Within OFR2, a neutral Pt vacancy in Hf3Ti2Pt3 in P63/mcm, #193 (32 atoms/cell) is found to have a DOS near E_F (about ±0.4 eV) of 0.964 states/eV per atom.

Pt9CuZn2 in P4/mmm, #123 was studied in optB88-vdW (remark: doubtful: it includes the strain energy of another functional's geometry), where its formation energy per atom equals -0.24 eV atom⁻¹.